DFT results

Compound, Space group, Method, Remark, Highest Γ-point phonon frequency [1/cm]
Cd6S2Se3Te, P31m, MACE-MPA-0 (machine-learned potential), without LO-TO splitting, 249